DFT results

P-doped 2H-WSe$_{2}$ (P63/mmc) with 1% of Se sites substituted (3.2×10²⁰ cm⁻³), non-SOC calculation, bulk layered phase, ordered array of charge-neutral dopants, undoped lattice constants from r2SCAN+rVV10 | LAK on r²SCAN+rVV10 geometries (remark: not checked against measurements; the sampled k-points may miss some valleys) | valence band maximum relative to the Fermi level in the undoped crystal with the same hole density and a uniform neutralising background 0.207 eV
InAlP$_{2}$:Zn (P-4m2, 12.5% of In sites, [Zn] = 1.4×10²¹ cm⁻³), chemically ordered alloy, periodic neutral impurities, r2SCAN lattice of the undoped host, spin-orbit coupling neglected | TASK on r²SCAN geometries (remark: not checked against measurements) | Fermi level position below the VBM in a rigid-band model of the undoped host with the same number of holes 0.307 eV | rigid-band density of states at the Fermi level of the undoped host at the same hole concentration 9e+21 per eV per cm³
AlP:Cd (F-43m, [Cd] = 1.5×10²¹ cm⁻³, 6.25% of the Al sublattice), periodic charge-neutral doping, pristine r2SCAN lattice constants, SOC not included | r²SCAN (remark: not checked against measurements) | valence band maximum relative to the Fermi level in the undoped crystal with the same hole density and a uniform neutralising background 0.206 eV
InSb:Si (F-43m, N_Si = 4.5×10²⁰ cm⁻³, 3.12% of Sb sites), non-SOC calculation, ordered array of charge-neutral dopants, undoped r2SCAN+rVV10 cell parameters | HSE06 on r²SCAN geometries (remark: not checked against measurements) | valence band maximum relative to the Fermi level in the undoped crystal with the same hole density and a uniform neutralising background 0.205 eV